DFT results

monoclinic C2 Lu1 O4 Ti4 (P2/m) | r²SCAN | theoretical band gap: 0.00 eV
orthorhombic Ag1 F1 O2 Ti1 (Ima2) | DD-RSH-CAM with spin-orbit coupling | theoretical band gap: 4.22 eV
orthorhombic Hf23 N16 O24 Ti1 (Pmm2) | r²SCANh | theoretical band gap: 3.61 eV
triclinic Ba1 La6 O20 P4 (P-1) | HSE | theoretical band gap: 6.66 eV
triclinic Ca9 Cd2 Co1 O36 Zr12 (P1) | HSE | theoretical band gap: 4.91 eV
monoclinic Mg1 O9 Zr4 (C2/m) | HSE | theoretical band gap: 5.31 eV
triclinic As1 Te2 Zn3 (P1) | r²SCAN+rVV10 | theoretical band gap: 0.99 eV
SnGe2F8 (P21/c) | HSE | theoretical band gap: 5.15 eV